Relaxed structures from a DFT study of these cases:
- an O vacancy with added F near the interface of amorphous HfO2 on amorphous SiO2
- an O vacancy near the interface of amorphous HfO2 on amorphous SiO2

They can include metastable forms and reference structures, such as a clean host or a free molecule. Learned potentials proposed many of the starting structures, and made any amorphous part.

A periodic cell (FHf40O149Si35, net moment 1 μB), relaxed in r2SCAN:
225
Lattice="11 0 0 0 11 0 0 0 24.3671" pbc="T T T"
O 7.036 3.699 0.061
Si 7.987 2.378 0.179
Hf 8.043 7.358 0.151
Hf 3.345 10.765 0.215
O 1.213 3.273 0.556
O 0.869 8.729 0.648
O 7.016 1.268 0.921
Hf 4.345 7.59 0.896
O 9.303 2.802 1.073
Hf 10.591 4.601 1.146
O 6.255 8.015 1.212
O 1.675 0.28 1.277
O 9.042 8.716 1.398
Hf 10.842 10.443 1.43
O 8.716 5.833 1.489
Hf 7.261 10.094 1.466
O 3.5 9.299 1.844
O 4.012 0.906 1.855
O 8.999 0.149 1.974
Hf 2.268 2.124 2.049
O 0.649 5.862 2.272
O 4.148 3.379 2.52
O 3.436 6.707 2.461
Hf 5.655 1.959 2.712
O 0.138 1.344 2.899
O 5.835 10.805 2.93
O 7.369 3.026 2.967
O 0.179 9.154 3.028
Hf 9.219 1.882 3.104
O 9.807 4.123 3.222
Hf 7.895 4.983 3.21
Hf 1.594 7.63 3.17
O 7.526 9.139 3.284
O 1.487 3.445 3.389
Hf 9.314 8.288 3.4
Hf 3.727 10.459 3.483
O 5.971 5.506 3.62
Hf 4.003 5.095 3.672
O 2.549 1.018 3.895
Hf 0.379 4.978 4.325
O 8.344 6.67 4.331
O 8.16 0.596 4.351
O 10.908 7.098 4.382
O 2.744 8.759 4.401
O 5.36 1.702 4.644
O 2.18 5.971 4.576
Hf 6.656 10.089 4.841
Hf 1.111 1.949 4.962
O 9.994 2.314 5.152
O 4.664 10.181 5.217
O 3.864 3.873 5.313
O 9.246 9.103 5.305
O 7.636 4.428 5.436
O 6.119 8.154 5.385
O 4.468 6.262 5.564
O 0.291 0.145 5.695
Hf 6.531 6.222 5.709
O 1.263 3.849 5.816
O 10.175 5.296 6.021
Hf 9.202 0.321 6.058
Hf 4.073 8.34 6.073
Hf 9.819 7.306 6.195
Hf 4.452 2.203 6.357
O 2.406 1.624 6.6
Hf 9.073 3.611 6.561
Hf 2.743 5.138 6.568
O 7.279 10.647 6.681
O 8.376 1.826 7.123
O 8.043 6.823 7.053
O 0.426 8.06 7.121
O 2.777 9.665 7.312
Hf 0.85 10.096 7.271
O 3.071 7.016 7.376
O 4.843 0.61 7.596
O 5.916 2.916 7.614
O 5.093 8.673 7.806
O 9.808 10.36 7.775
O 3.408 3.649 7.943
O 10.957 3.045 7.982
O 1.239 5.462 8.024
O 5.839 5.764 8.043
Hf 6.774 0.977 8.203
Hf 1.732 2.307 8.416
O 8.794 4.258 8.474
O 0.931 0.492 8.735
Hf 1.636 7.393 8.764
Hf 7.767 6.036 8.923
Hf 4.16 10.139 8.915
Hf 5.098 4.034 9.244
Hf 10.794 4.659 9.246
O 9.775 6.507 9.254
Hf 4.911 7.4 9.389
O 6.258 10.457 9.51
O 8.455 1.18 9.634
F 3.276 1.32 9.569
O 0.401 8.952 9.569
O 3.121 8.417 9.662
Hf 10.073 10.809 9.748
O 6.951 7.581 9.848
O 3.792 5.755 9.909
O 5.912 2.184 10.094
O 1.383 3.517 10.236
O 6.863 4.621 10.184
O 1.036 6.245 10.484
Hf 7.976 2.919 10.581
O 9.051 9.29 10.684
O 9.841 3.701 10.892
Hf 10.398 7.689 10.897
O 3.972 3.617 11.03
Hf 7.029 9.344 10.976
O 10.816 0.883 11.179
O 4.034 10.607 11.223
Hf 2.592 5.077 11.441
O 5.121 8.273 11.405
Hf 4.303 1.686 11.489
Hf 0.294 2.611 11.865
O 8.979 6.651 11.919
O 7.257 10.915 12.142
Si 4.213 9.332 12.231
O 2.399 1.825 12.331
O 7.867 2.439 12.449
O 0.367 7.915 12.569
O 1.051 4.352 12.939
O 5.457 1.636 13.032
O 3.481 5.937 12.989
O 7.281 8.241 13.014
O 2.903 8.791 12.998
Si 7.026 1.196 13.08
Si 8.404 7.077 13.344
O 5.21 9.774 13.469
Si 1.849 1.447 13.845
O 0.337 1.977 13.77
Si 0.076 7.609 14.119
O 1.887 10.884 14.092
O 9.653 4.169 14.243
O 7.716 5.88 14.18
Si 6.173 8.687 14.174
O 9.477 7.807 14.323
Si 0.255 4.556 14.395
Si 4.321 6.061 14.359
O 5.362 7.324 14.42
Si 2.292 9.378 14.393
O 7.516 0.89 14.586
O 5.067 4.629 14.582
O 0.446 6.137 14.623
O 2.821 2.189 14.881
O 0.99 8.627 14.96
Si 8.42 4.768 15.136
O 7.059 9.377 15.342
O 3.4 9.328 15.565
O 7.231 3.816 15.728
O 3.468 6.305 15.736
O 0.716 3.894 15.796
Si 7.701 10.838 15.776
Si 5.614 3.928 15.947
O 4.964 2.471 16.266
O 9.247 10.88 16.289
Si 3.411 2.028 16.376
O 9.158 5.441 16.405
O 3.11 0.546 16.914
O 0.328 1.455 16.852
Si 3.372 9.972 17.044
O 6.869 0.298 17.075
Si 0.908 2.974 17.105
O 5.081 4.845 17.197
Si 4.208 6.226 17.185
O 2.513 2.961 17.356
O 5.326 7.372 17.437
Si 10.044 0.666 17.473
O 4.79 9.857 17.722
Si 8.954 5.73 17.973
O 2.373 9.118 17.983
O 9.173 1.819 18.244
O 7.641 6.579 18.189
Si 6.187 10.394 18.207
O 3.1 6.512 18.334
O 0.172 3.501 18.458
O 10.222 6.555 18.519
Si 6.455 7.538 18.585
O 7.027 9.055 18.569
O 10.434 10.605 18.638
O 8.721 4.354 18.779
Si 2.61 7.906 19.043
Si 9.706 3.12 19.065
O 5.979 0.292 19.512
O 1.231 7.627 19.774
Si 10.69 7.238 19.898
O 5.914 7.112 20.057
Si 9.91 10.209 20.125
O 3.668 8.397 20.183
O 9.871 8.599 20.234
O 8.433 10.787 20.417
Si 7.035 0.538 20.688
O 9.701 2.883 20.683
O 7.226 2.125 20.797
O 10.501 6.171 21.109
Si 4.737 7.564 21.078
O 10.906 10.874 21.218
Si 8.382 2.876 21.634
O 3.941 6.295 21.692
O 7.836 4.347 22.008
O 6.362 10.993 22.039
O 5.429 8.512 22.221
O 0.996 1.863 22.604
O 5.213 4.234 22.636
Si 0.432 0.325 22.669
Si 10.662 6.578 22.672
O 1.025 7.515 22.675
O 2.598 4.117 22.755
Si 3.884 5.146 22.853
O 8.556 2.058 23.042
Si 6.16 9.736 22.998
O 1.736 10.279 22.992
Si 6.695 4.642 23.135
O 9.416 7.448 23.144
Si 1.981 2.809 23.5
O 6.767 6.173 23.556
Si 1.607 8.677 23.598
O 10.763 5.322 23.699
O 3.214 8.608 23.838
O 7.524 9.34 23.776
O 10.458 0.03 23.893
O 3.118 1.813 24.095
O 3.934 5.909 24.269
O 5.295 10.273 24.28

A periodic cell (FHf40O149Si35, charge -1), relaxed in r2SCAN:
225
Lattice="11 0 0 0 11 0 0 0 24.3671" pbc="T T T"
O 7.048 3.709 0.047
Si 7.992 2.383 0.173
Hf 8.05 7.36 0.158
Hf 3.355 10.778 0.208
O 1.227 3.269 0.551
O 0.872 8.741 0.633
O 7.015 1.276 0.902
Hf 4.346 7.599 0.898
O 9.311 2.807 1.06
Hf 10.591 4.607 1.147
O 1.679 0.292 1.248
O 6.26 8.014 1.201
O 9.051 8.72 1.391
Hf 10.847 10.453 1.425
O 8.721 5.831 1.481
Hf 7.27 10.11 1.46
O 3.517 9.312 1.833
O 9 0.163 1.949
O 4.008 0.919 1.851
Hf 2.257 2.122 2.063
O 0.653 5.863 2.266
O 4.141 3.392 2.521
O 3.439 6.718 2.458
Hf 5.651 1.974 2.716
O 0.143 1.327 2.87
O 5.844 10.821 2.92
O 7.376 3.027 2.956
O 0.187 9.162 3.016
Hf 9.232 1.889 3.103
O 9.813 4.126 3.212
Hf 7.899 4.987 3.226
Hf 1.601 7.636 3.181
O 7.539 9.152 3.27
O 1.477 3.438 3.395
Hf 9.323 8.292 3.399
Hf 3.733 10.464 3.485
O 5.975 5.507 3.623
Hf 4.006 5.106 3.685
O 2.544 1.014 3.896
O 8.19 0.599 4.335
Hf 0.384 4.983 4.325
O 8.354 6.681 4.312
O 10.919 7.111 4.382
O 2.752 8.773 4.385
O 5.355 1.725 4.638
O 2.183 5.98 4.568
Hf 6.663 10.094 4.832
Hf 1.126 1.95 4.994
O 10.028 2.323 5.132
O 4.675 10.189 5.208
O 3.851 3.887 5.311
O 9.264 9.113 5.294
O 7.666 4.445 5.427
O 6.128 8.159 5.358
O 4.472 6.272 5.573
O 0.324 0.145 5.743
Hf 6.534 6.239 5.72
O 1.265 3.867 5.815
Hf 9.235 0.303 6.048
O 10.191 5.32 6.018
Hf 4.07 8.357 6.098
Hf 9.845 7.329 6.21
Hf 4.456 2.226 6.372
O 2.408 1.645 6.618
Hf 9.109 3.624 6.565
Hf 2.738 5.15 6.588
O 7.299 10.659 6.648
O 8.052 6.854 7.041
O 8.409 1.837 7.073
O 0.441 8.066 7.144
O 2.805 9.685 7.315
O 3.033 7.035 7.352
Hf 0.878 10.098 7.35
O 4.858 0.634 7.557
O 5.915 2.973 7.615
O 5.133 8.629 7.792
O 9.795 10.355 7.779
O 10.971 3.069 7.975
O 3.407 3.654 7.953
O 1.247 5.464 8.048
O 5.842 5.765 8.038
Hf 6.787 1.035 8.137
Hf 1.73 2.305 8.444
O 8.803 4.264 8.47
O 0.885 0.527 8.776
Hf 1.663 7.398 8.817
Hf 7.761 6.034 8.901
Hf 4.307 10.119 8.944
O 9.774 6.514 9.241
Hf 5.081 4.057 9.264
Hf 10.797 4.674 9.265
Hf 4.947 7.407 9.435
O 6.367 10.581 9.427
F 3.282 1.273 9.586
O 8.472 1.269 9.596
O 0.407 8.956 9.562
O 3.159 8.446 9.65
Hf 9.972 10.83 9.758
O 3.746 5.753 9.917
O 6.978 7.539 9.893
O 5.893 2.216 10.105
O 1.38 3.497 10.246
O 6.855 4.64 10.189
O 1.018 6.241 10.508
Hf 7.956 2.941 10.601
O 8.974 9.294 10.644
O 9.841 3.694 10.903
Hf 10.324 7.737 10.872
Hf 6.83 9.327 10.903
O 3.95 3.608 11.062
O 10.761 0.844 11.224
O 4.189 10.545 11.236
Hf 4.313 1.67 11.491
Hf 2.581 5.082 11.459
O 5.054 8.095 11.557
Hf 0.283 2.577 11.851
O 8.983 6.615 11.92
O 7.183 10.904 12.106
O 2.393 1.739 12.332
Si 4.212 9.266 12.275
O 7.849 2.423 12.458
O 0.307 7.968 12.549
O 1.052 4.319 12.928
O 3.457 5.936 13.025
O 7.267 8.215 13.02
O 2.837 8.846 13.001
Si 7.002 1.165 13.06
O 5.438 1.645 13.055
Si 8.382 7.052 13.328
O 5.181 9.732 13.532
O 0.335 1.999 13.778
Si 1.834 1.435 13.856
Si 0.042 7.598 14.088
O 7.701 5.842 14.162
Si 6.18 8.65 14.186
O 1.804 10.889 14.193
O 9.647 4.141 14.254
O 9.447 7.766 14.332
Si 0.25 4.534 14.374
Si 4.314 6.048 14.382
Si 2.236 9.379 14.415
O 5.37 7.292 14.482
O 7.511 0.853 14.565
O 5.053 4.609 14.601
O 0.435 6.12 14.561
O 2.824 2.181 14.878
O 0.952 8.592 14.966
Si 8.413 4.753 15.13
O 7.07 9.344 15.359
O 3.354 9.307 15.579
O 7.23 3.803 15.744
O 0.72 3.909 15.794
O 3.458 6.281 15.763
Si 7.705 10.813 15.76
Si 5.613 3.914 15.96
O 4.962 2.458 16.283
O 9.252 10.874 16.277
Si 3.408 2.019 16.374
O 9.146 5.445 16.397
O 0.325 1.461 16.838
O 3.106 0.541 16.925
Si 3.363 9.965 17.046
O 6.881 0.286 17.065
Si 0.908 2.979 17.093
O 5.088 4.832 17.216
Si 4.21 6.211 17.203
O 2.511 2.957 17.352
Si 10.043 0.666 17.455
O 5.327 7.358 17.456
O 4.794 9.848 17.698
Si 8.959 5.73 17.965
O 2.377 9.121 18.008
O 9.171 1.819 18.229
O 7.654 6.585 18.207
Si 6.187 10.389 18.192
O 3.107 6.504 18.356
O 0.172 3.499 18.451
O 10.232 6.548 18.515
Si 6.458 7.533 18.596
O 7.021 9.053 18.578
O 10.44 10.612 18.626
O 8.723 4.352 18.77
Si 9.706 3.117 19.053
Si 2.617 7.902 19.057
O 5.977 0.293 19.494
O 1.236 7.62 19.783
Si 10.693 7.237 19.894
O 5.921 7.106 20.069
Si 9.916 10.214 20.112
O 3.677 8.398 20.193
O 9.876 8.603 20.218
O 8.436 10.789 20.399
Si 7.035 0.535 20.671
O 9.699 2.877 20.67
O 7.225 2.122 20.785
O 10.497 6.176 21.109
Si 4.744 7.563 21.087
O 10.909 10.88 21.206
Si 8.381 2.874 21.624
O 3.941 6.295 21.692
O 7.835 4.347 21.987
O 6.365 10.984 22.02
O 5.437 8.509 22.226
O 0.997 1.867 22.596
O 5.219 4.239 22.63
Si 0.437 0.328 22.66
Si 10.666 6.584 22.673
O 1.03 7.519 22.667
O 2.603 4.12 22.751
Si 3.889 5.148 22.856
O 8.557 2.061 23.031
Si 6.169 9.737 22.996
O 1.741 10.282 22.971
Si 6.704 4.65 23.124
O 9.421 7.455 23.143
Si 1.991 2.806 23.495
O 6.781 6.182 23.535
Si 1.613 8.685 23.588
O 10.77 5.325 23.694
O 3.22 8.613 23.83
O 7.535 9.346 23.77
O 10.46 0.03 23.879
O 3.14 1.806 24.052
O 3.943 5.913 24.268
O 5.306 10.282 24.271

A periodic cell (FHf40O149Si35, charge -1), relaxed in r2SCAN:
225
Lattice="11 0 0 0 11 0 0 0 24.3671" pbc="T T T"
O 7.064 3.689 0.078
Si 8.024 2.376 0.203
Hf 8.042 7.366 0.211
Hf 3.357 10.794 0.208
O 1.234 3.293 0.561
O 0.912 8.742 0.727
O 7.038 1.271 0.924
Hf 4.351 7.608 0.876
O 9.332 2.784 1.11
Hf 10.58 4.6 1.177
O 6.255 8.053 1.228
O 1.678 0.344 1.274
O 8.707 5.823 1.518
O 9.032 8.714 1.461
Hf 7.269 10.11 1.503
Hf 10.861 10.494 1.501
O 4.03 0.942 1.843
O 3.559 9.347 1.8
O 8.992 0.154 2.019
Hf 2.308 2.169 2.062
O 0.654 5.853 2.272
O 3.417 6.729 2.419
O 4.141 3.417 2.518
Hf 5.667 1.99 2.699
O 5.851 10.848 2.931
O 0.096 1.271 2.983
O 7.368 3.065 2.977
O 0.19 9.193 3.079
Hf 9.209 1.9 3.169
O 9.796 4.128 3.249
Hf 1.568 7.627 3.158
Hf 7.892 5.023 3.281
O 1.437 3.423 3.385
O 7.513 9.169 3.352
Hf 9.318 8.364 3.487
Hf 3.737 10.475 3.465
O 5.97 5.571 3.626
Hf 4.014 5.158 3.66
O 2.538 1.02 3.871
Hf 0.375 4.957 4.347
O 2.811 8.735 4.322
O 8.173 0.62 4.401
O 8.357 6.724 4.378
O 10.897 7.091 4.372
O 5.395 1.748 4.627
O 2.165 5.984 4.558
Hf 6.647 10.145 4.899
Hf 1.104 1.911 4.997
O 9.959 2.343 5.218
O 4.657 10.223 5.205
O 3.899 3.951 5.297
O 9.311 9.14 5.411
O 7.602 4.483 5.468
O 4.424 6.345 5.535
O 6.121 8.21 5.509
O 1.284 3.848 5.814
Hf 6.49 6.266 5.802
O 0.275 0.203 5.891
O 10.155 5.261 6.027
Hf 4.051 8.404 6.08
Hf 9.163 0.399 6.158
Hf 9.822 7.259 6.202
Hf 4.519 2.305 6.336
O 2.505 1.724 6.517
Hf 8.996 3.626 6.643
Hf 2.752 5.187 6.558
O 7.284 10.675 6.703
O 2.655 9.649 7.022
O 8.049 6.881 7.078
O 0.435 7.985 7.117
O 8.219 1.877 7.151
O 3.171 7.022 7.498
Hf 0.711 10.021 7.468
O 4.851 0.668 7.565
O 5.856 3.064 7.624
O 3.366 3.737 7.934
O 4.956 8.947 7.91
O 10.917 2.995 7.993
O 1.21 5.459 7.966
O 5.828 5.922 7.978
O 9.864 10.694 8.018
Hf 1.764 2.354 8.341
Hf 6.732 0.935 8.418
O 8.742 4.34 8.539
O 1.66 0.334 8.67
Hf 3.668 10.438 8.687
Hf 1.597 7.332 8.796
Hf 7.741 6.209 8.975
O 9.779 6.538 9.244
Hf 5.076 4.083 9.277
Hf 10.783 4.662 9.253
Hf 4.762 7.507 9.321
O 7.491 10.289 9.303
F 3.417 1.603 9.511
O 0.358 8.872 9.487
O 8.412 1.601 9.648
O 3.009 8.614 9.565
O 6.788 7.701 9.845
O 3.781 5.822 9.935
Hf 9.412 10.838 9.966
O 6 2.37 10.082
O 5.232 10.921 10.122
O 1.422 3.493 10.169
O 6.775 4.855 10.207
O 1.043 6.176 10.462
Hf 7.961 3.222 10.638
O 10.804 0.866 10.894
O 9.93 3.746 10.912
Hf 10.411 7.705 10.921
O 9.004 9.106 10.957
Hf 6.807 9.465 11.005
O 4.001 3.574 11.062
O 4.895 8.502 11.198
Hf 4.402 1.481 11.39
Hf 2.613 4.992 11.445
Hf 0.353 2.496 11.749
O 7.669 0.066 11.94
O 9.077 6.473 11.901
Si 4.032 9.615 12.178
O 2.429 1.711 12.251
O 7.914 2.61 12.49
O 0.489 7.899 12.549
O 5.609 1.513 12.893
O 1.054 4.262 12.898
O 7.296 8.127 12.863
Si 7.21 1.234 12.968
O 3.445 5.907 12.983
O 3.076 8.707 13.184
O 5.453 9.793 13.182
Si 8.454 7.018 13.262
O 0.347 1.843 13.644
Si 1.875 1.348 13.764
Si 6.225 8.646 14.016
Si 0.131 7.579 14.077
O 1.895 10.807 14.147
O 9.633 4.143 14.236
O 7.732 5.891 14.174
O 9.52 7.799 14.218
Si 0.24 4.51 14.324
Si 4.307 6.095 14.32
O 5.349 7.352 14.339
O 7.655 0.834 14.472
Si 2.347 9.317 14.485
O 5.073 4.675 14.569
O 0.446 6.085 14.564
O 2.809 2.128 14.825
O 1.033 8.541 15.004
Si 8.42 4.77 15.125
O 7.122 9.31 15.197
O 0.686 3.828 15.723
O 7.221 3.834 15.73
O 3.479 6.359 15.713
O 3.435 9.335 15.689
Si 7.688 10.782 15.673
Si 5.604 3.973 15.932
O 4.93 2.527 16.236
Si 3.391 2.041 16.328
O 9.15 5.449 16.404
O 9.167 10.823 16.36
O 6.678 0.239 16.847
O 0.274 1.423 16.828
O 3.152 0.579 16.949
Si 0.864 2.945 17.05
Si 4.242 6.299 17.148
Si 3.357 10.007 17.149
O 5.085 4.899 17.184
O 2.467 2.96 17.299
O 5.388 7.427 17.352
Si 10.006 0.639 17.486
Si 8.946 5.726 17.972
O 4.713 9.864 17.959
O 2.307 9.183 18.069
Si 6.179 10.435 18.138
O 7.663 6.614 18.221
O 9.131 1.793 18.258
O 3.166 6.609 18.32
O 0.127 3.485 18.401
O 10.225 6.517 18.547
Si 6.48 7.607 18.534
O 7.072 9.12 18.475
O 10.459 10.616 18.661
O 8.684 4.342 18.761
Si 9.676 3.112 19.047
Si 2.603 7.943 19.084
O 6.139 0.431 19.381
O 1.243 7.551 19.796
Si 10.693 7.212 19.919
O 5.898 7.228 20.001
Si 9.95 10.205 20.147
O 9.902 8.595 20.236
O 3.62 8.427 20.265
O 8.484 10.793 20.451
Si 7.085 0.553 20.659
O 9.707 2.902 20.67
O 7.247 2.132 20.866
O 10.483 6.173 21.149
Si 4.741 7.584 21.081
O 10.937 10.862 21.253
Si 8.416 2.896 21.664
O 3.992 6.264 21.65
O 6.337 10.917 21.928
O 7.862 4.366 22.038
O 5.449 8.464 22.265
O 0.984 1.868 22.634
Si 0.426 0.328 22.714
O 2.61 4.122 22.738
O 5.238 4.226 22.659
Si 10.637 6.59 22.711
O 0.991 7.538 22.726
Si 3.905 5.143 22.838
Si 6.175 9.733 22.985
O 1.73 10.288 23.038
O 8.618 2.08 23.068
Si 6.715 4.644 23.168
O 9.392 7.462 23.177
Si 1.99 2.822 23.505
O 6.772 6.169 23.611
Si 1.603 8.686 23.649
O 10.741 5.327 23.726
O 3.214 8.608 23.827
O 7.529 9.366 23.796
O 10.454 0.02 23.936
O 3.145 1.835 24.068
O 3.938 5.926 24.241
O 5.29 10.326 24.219

A periodic cell (FHf40O149Si35, net moment 1 μB), relaxed in r2SCAN:
225
Lattice="11 0 0 0 11 0 0 0 24.3671" pbc="T T T"
O 7.076 3.702 0.083
Si 8.03 2.387 0.201
Hf 8.051 7.376 0.194
Hf 3.37 10.799 0.206
O 1.242 3.302 0.556
O 0.941 8.736 0.75
O 7.043 1.286 0.939
Hf 4.369 7.613 0.868
O 9.341 2.793 1.109
Hf 10.596 4.609 1.16
O 6.27 8.062 1.234
O 1.698 0.352 1.288
O 8.723 5.835 1.505
O 9.035 8.723 1.458
Hf 7.27 10.115 1.496
Hf 10.875 10.512 1.499
O 4.049 0.953 1.843
O 3.564 9.352 1.803
O 8.999 0.159 2.015
Hf 2.337 2.186 2.044
O 0.676 5.862 2.263
O 3.434 6.74 2.419
O 4.163 3.429 2.529
Hf 5.682 1.998 2.702
O 5.847 10.853 2.942
O 0.099 1.257 2.998
O 7.373 3.086 2.98
Hf 1.57 7.654 3.121
O 0.195 9.218 3.082
Hf 9.218 1.911 3.152
O 9.806 4.147 3.24
Hf 7.913 5.039 3.254
O 1.446 3.425 3.373
O 7.515 9.192 3.358
Hf 9.321 8.389 3.468
Hf 3.736 10.487 3.46
O 5.987 5.595 3.633
Hf 4.03 5.179 3.655
O 2.554 1.04 3.869
Hf 0.403 4.967 4.319
O 10.904 7.11 4.344
O 2.807 8.748 4.326
O 8.179 0.636 4.395
O 8.356 6.75 4.363
O 5.415 1.744 4.645
O 2.181 5.989 4.556
Hf 6.632 10.175 4.891
Hf 1.106 1.909 4.987
O 9.988 2.355 5.184
O 4.634 10.259 5.229
O 3.934 3.958 5.311
O 9.322 9.175 5.409
O 7.63 4.509 5.457
O 4.429 6.37 5.521
O 6.109 8.247 5.513
Hf 6.498 6.296 5.747
O 1.305 3.843 5.806
O 0.282 0.226 5.976
O 10.203 5.29 6.01
Hf 9.197 0.387 6.119
Hf 4.026 8.433 6.077
Hf 9.835 7.283 6.172
Hf 4.494 2.288 6.324
O 2.515 1.707 6.52
Hf 2.76 5.193 6.541
Hf 9.049 3.674 6.598
O 7.279 10.722 6.699
O 8.283 1.912 7.074
O 8.059 6.887 7.051
O 0.418 7.982 7.138
O 2.599 9.624 7.089
O 3.185 7.024 7.492
O 5.887 3.029 7.618
Hf 0.654 10.017 7.574
O 4.847 0.68 7.68
O 3.391 3.73 7.917
O 4.929 8.976 7.923
O 10.934 3.009 7.999
O 1.232 5.448 7.987
O 5.817 5.901 7.964
O 9.764 10.668 8.069
Hf 6.796 1.09 8.252
Hf 1.777 2.364 8.337
O 8.76 4.359 8.505
O 1.651 0.354 8.717
Hf 3.631 10.428 8.723
Hf 1.616 7.323 8.802
Hf 7.754 6.214 8.935
Hf 4.773 7.456 9.249
Hf 5.063 4.09 9.255
Hf 10.784 4.666 9.257
O 9.771 6.537 9.271
O 7.179 10.484 9.432
F 3.42 1.649 9.542
O 0.389 8.865 9.494
O 8.388 1.7 9.58
O 3.032 8.576 9.61
O 6.804 7.733 9.763
O 3.738 5.799 9.882
Hf 9.248 10.911 10.002
O 5.954 2.327 10.098
O 1.426 3.488 10.184
O 6.767 4.854 10.182
O 1.028 6.199 10.489
O 4.732 10.704 10.628
Hf 7.958 3.259 10.658
O 10.704 0.855 10.892
O 9.925 3.741 10.918
Hf 10.394 7.737 10.918
O 8.912 9.094 10.854
O 4.026 3.646 11.085
Hf 6.767 9.4 11.061
O 4.923 8.225 11.216
Hf 4.418 1.651 11.434
Hf 2.578 5.022 11.445
Hf 0.348 2.469 11.736
O 9.099 6.499 11.941
O 7.666 0.051 11.956
Si 4.02 9.323 12.091
O 2.461 1.638 12.222
O 7.887 2.604 12.486
O 0.431 8.004 12.561
O 5.602 1.488 12.948
O 1.047 4.215 12.884
O 7.313 8.131 12.896
Si 7.208 1.223 12.987
O 3.434 5.873 12.99
O 5.412 9.719 13.064
O 3.101 8.532 13.223
Si 8.467 7.017 13.308
O 0.365 1.758 13.605
Si 1.892 1.28 13.744
Si 6.196 8.638 14.013
Si 0.12 7.605 14.087
O 1.982 10.729 14.055
O 9.632 4.126 14.222
O 7.738 5.879 14.193
Si 0.235 4.508 14.307
Si 4.303 6.071 14.326
O 5.35 7.329 14.332
O 9.513 7.804 14.279
O 7.675 0.848 14.485
O 0.451 6.088 14.486
Si 2.388 9.248 14.487
O 5.076 4.655 14.563
O 2.807 2.082 14.798
O 1.053 8.524 15.03
Si 8.425 4.745 15.133
O 7.046 9.358 15.183
O 0.695 3.828 15.697
O 7.222 3.809 15.726
O 3.48 6.34 15.716
O 3.482 9.311 15.678
Si 7.674 10.8 15.691
Si 5.604 3.952 15.93
O 4.92 2.508 16.218
Si 3.383 2.014 16.309
O 9.175 5.41 16.405
O 9.155 10.807 16.372
O 0.254 1.424 16.8
O 6.675 0.264 16.866
O 3.132 0.551 16.92
Si 0.856 2.941 17.029
Si 3.369 9.986 17.141
O 5.093 4.882 17.179
Si 4.242 6.278 17.155
O 2.46 2.941 17.27
O 5.373 7.422 17.358
Si 10.001 0.639 17.486
Si 8.951 5.721 17.968
O 2.319 9.146 18.04
O 4.716 9.876 17.966
O 7.662 6.613 18.172
Si 6.182 10.441 18.151
O 9.128 1.795 18.257
O 3.163 6.573 18.326
O 0.123 3.487 18.379
O 10.223 6.522 18.541
Si 6.486 7.605 18.522
O 7.076 9.12 18.457
O 10.469 10.626 18.664
O 8.685 4.347 18.773
Si 9.679 3.114 19.044
Si 2.612 7.921 19.076
O 6.14 0.422 19.403
O 1.25 7.551 19.794
Si 10.698 7.216 19.912
O 5.925 7.229 19.999
Si 9.958 10.209 20.149
O 3.637 8.415 20.245
O 9.909 8.599 20.231
O 8.493 10.796 20.459
Si 7.097 0.563 20.669
O 9.722 2.905 20.668
O 7.262 2.144 20.86
O 10.492 6.179 21.145
Si 4.761 7.588 21.072
O 10.95 10.858 21.255
Si 8.43 2.905 21.661
O 4.014 6.272 21.653
O 7.879 4.374 22.042
O 6.354 10.947 21.951
O 5.46 8.484 22.253
O 1.003 1.87 22.631
Si 0.44 0.332 22.712
O 2.623 4.13 22.736
O 5.25 4.228 22.662
Si 10.651 6.598 22.702
O 1.004 7.545 22.733
Si 3.92 5.149 22.837
Si 6.186 9.744 22.984
O 8.623 2.085 23.069
O 1.741 10.291 23.053
Si 6.727 4.652 23.166
O 9.409 7.473 23.173
Si 2.001 2.832 23.498
O 6.778 6.179 23.608
O 10.753 5.333 23.716
Si 1.619 8.687 23.659
O 3.232 8.616 23.828
O 7.54 9.373 23.796
O 10.469 0.029 23.939
O 3.151 1.85 24.088
O 3.951 5.93 24.244
O 5.307 10.325 24.234
